DFT results

We ran HISS + one-dimensional multiphonon theory with HSE06 coupling on a W–H defect pair (W_Hf–H_i) in monoclinic HfO2 (total magnetic moment 1 μB for q = 0 and 2 μB for q = -1) (remark: other routes probably dominate; such values missed their lab check badly, and real capture can be far faster) and found that its direct NMP electron capture cross section, 300 K, charge state 0 is 3.3e-17 cm².
We ran HSE06 + one-dimensional multiphonon theory on C on Si's site next to F on C's site in 4H-SiC [P63mc] (on the hexagonal site of Si and the quasi-cubic site of C, net spin 0 μB at charge +3 and 1 μB at charge +2, in a metastable form at charge +3) (remark: from an extrapolated curve; other routes probably dominate; such values missed their lab check badly, and real capture can be far faster) and found that its direct NMP electron capture cross section, 300 K, charge state +3 is 1.9e-24 cm², its direct NMP electron capture cross section, 150 K, charge state +3 is 2.5e-24 cm², its direct NMP electron capture cross section, 450 K, charge state +3 is 3.3e-24 cm², its electron trapping coefficient at 300 K via direct multiphonon emission, trap charge state +3 prior to capture is 3.7e-17 cm³/s and its Ea of the electron capture cross section around 300 K, defect initially in charge state +3 is 0.01 eV.
We ran HSE06 + one-dimensional multiphonon theory on interstitial Ta in alpha-Al2O3 [R-3c] (net spin 1 μB at charge +4 and 0 μB at charge +3) (remark: the same atoms are lower as another defect; an unsure charge correction; one vibration describes it poorly; other routes probably dominate; depends on where the coupling is taken; such values missed their lab check badly, and real capture can be far faster) and found that its direct NMP electron capture cross section, 300 K, charge state +4 is 1.4e-20 cm², its direct NMP electron capture cross section, 150 K, charge state +4 is 1.2e-20 cm², its direct NMP electron capture cross section, 450 K, charge state +4 is 3.2e-20 cm², its electron trapping coefficient at 300 K via direct multiphonon emission, trap charge state +4 prior to capture is 2.7e-13 cm³/s and its Ea of the electron capture cross section around 300 K, defect initially in charge state +4 is 0.03 eV.